ordered LiTiPtAl<sub>0.5</sub>Ga<sub>0.5</sub> (P4mm, No. 99) by TM (remark: doubtful: it includes the strain energy of another functional's geometry) -> enthalpy of mixing ΔH<sub>mix</sub> from the P4/nmm end members LiTiPtGa and LiTiPtAl 1.808 meV atom⁻¹
ordered LiTiPtAl<sub>0.25</sub>Ga<sub>0.75</sub> (I4mm, No. 107) by PET-OMAD-S (machine-learned potential) (remark: doubtful: the cell and its end members may not have kept one structure) -> enthalpy of mixing ΔH<sub>mix</sub> from the P4/nmm end members LiTiPtGa and LiTiPtAl -0.265 meV atom⁻¹